Calculated properties

Formula  Space group  System  Theory  Remark  CBM depth below vacuum [eV]  experiment
AcOBr  P4/nmm  (101) surface, 11.1 Å film  HSE12s  -  1.03  -
ZnLi2Si  P6_3/mmc  (0001) surface, 4.1 Å film  r2SCAN+D3(BJ)  -  1.68  -
SnPb3Se4  I4/mmm  (100) surface, 15.2 Å film  r2SCAN+rVV10  -  3.70  -
CuTlS  P4/nmm  two-dimensional (2D) nanosheet, 2 layers  rVV10  -  2.83  -
GaBNP  P3m1  (11-20) surface, 7.9 Å film  LDA  -  4.25  -
SnPbSTe  Cm  (010) surface, 6.4 Å film  r2SCAN  -  3.92  -
Sb2OS2  Cmc2_1  (100) surface, 3.9 Å film  PBEsol  doubtful: the cells may differ in a second way, such as a distortion that only some of them made, so their differences needn't come from the stated change  3.73  -
Hg4CdSe2Te3  R3m  (11-20) surface, 6.8 Å film  HSE12s  -  4.14  -
Mn2CdBr6  C2/m  two-dimensional (2D) nanosheet, 1 layer  HSE06  -  3.16  -
AlGaIn2Se6  C2/c  (010) surface, 8.2 Å film  HSEsol  -  5.00  -
AlGaSrSe4  P4/nbm  (101) surface, 4.8 Å film  BEEF-vdW  -  3.62  -
anti-PbCl2-type Rb2Te  -  (010) surface, 11.0 Å film  vdW-DF3-opt2  -  2.12  Rb2Te (phase not stated): electron affinity = 0.5 eV
ZrHf3S8  R-3m  two-dimensional (2D) nanosheet, 1 layer  rMGGAC  -  5.14  -
Sr2Cu2ZnO2Se2  I4/mmm  (100) surface, 8.1 Å film  PBEsol  -  3.50  -
SrLa2S2F4  I4/mmm  (100) surface, 4.0 Å film  HISS  -  1.74  -
CaO2  Immm  (001) surface, 6.8 Å film  SCAN+rVV10  -  1.64  -
InCu2LaO4  P-3m1  (11-20) surface, 9.0 Å film  PBEsol  -  3.48  -
GeGaSbSe  -  two-dimensional (2D) nanosheet  HSE06  doubtful  3.92  -
Cd3MgTe4  Cm  (010) surface, 4.6 Å film  PBEsol  -  3.25  -
CoFCl  P2_1/m  two-dimensional (2D) nanosheet, 1 layer  rVV10  -  5.93  -
FeMgF4  C2/c  (001) surface, 5.3 Å film  PBEsol  -  4.12  -
Cd3Mg2S4Se  R3m  (11-20) surface, 4.1 Å film  HSE06  -  3.35  -
Li2FrAs  Pmmn  (010) surface, 7.0 Å film  HISS  -  1.80  -
Si  P2_1/m  (010) surface, 3.8 Å film, hydrogen-capped  N12-SX  -  2.19  -